With DFT (PBEsol), we obtain for B substituting for Ge in diamond-cubic Ge (Fd-3m) (1 in 32) a DOS within ~0.4 eV of EF of 0.142 states/eV per atom. With DFT (r2SCAN), we obtain for Mg_Si (next to 3 C) in Si3C (R3m) (substituted fraction x = 1/21) a DOS within ~0.4 eV of EF of 0.133 states/eV per atom. Calculations on Cu substituting for Au in AuSb2 (Pa-3) (1 in 8) with DFT (PBE) yield a DOS within ~0.4 eV of EF of 0.423 states/eV per atom. Calculations on neutral Se_W (site 1 of 2) in NbW2MoSe8 (Pmm2) (24 atoms per supercell) with GFN1-xTB (tight binding) yield a DOS within ~0.4 eV of EF of 0.344 states/eV per atom. Calculations on HfWCN (P3m1) with SCAN yield a DOS within ~0.4 eV of EF of 0.358 states/eV per atom. With DFT (PBEsol), we obtain for Nb3As (Pm-3n) a DOS within ~0.4 eV of EF of 0.705 states/eV per atom. Calculations on N substituting for O in CuO (P42/mmc) (6.25% N) with DFT (LDA) yield a DOS within ~0.4 eV of EF of 0.534 states/eV per atom. Calculations on Bi substituting for Sn (6-fold site) in Pt2Sn3 (P63/mmc) (5.56% Bi) with DFT (r2SCAN) yield a DOS within ~0.4 eV of EF of 0.299 states/eV per atom. With DFT (r2SCAN), we obtain for Hf3TiNb2N6 (C2/m) a DOS within ~0.4 eV of EF of 0.354 states/eV per atom. Calculations on Nb_Mo (site 2 of 2) in Mo3VS8 (Imm2) (substituted fraction x = 1/6) with PBE+D3(BJ) (remark: doubtful) yield a DOS within ~0.4 eV of EF of 0.318 states/eV per atom, a spin polarization around the Fermi energy of -4.90 % and a total magnetization of the cell of 0.617 Bohr magnetons. Calculations on Mo_Al in CsCl-type AlRh (dopant: Mo, 25%) with WC yield a DOS within ~0.4 eV of EF of 0.872 states/eV per atom, a spin polarization around the Fermi energy of 29.22 %, a total magnetization of the cell of 1.734 Bohr magnetons and a highest spin moment of any atom of 1.185 Bohr magnetons. With DFT (PBEsol), we obtain for neutral Li_i in cubic spinel CoV2O4 (28 atoms per supercell) (remark: doubtful) a DOS within ~0.4 eV of EF of 0.743 states/eV per atom, a spin polarization around the Fermi energy of -36.10 % and a highest spin moment of any atom of 1.958 Bohr magnetons.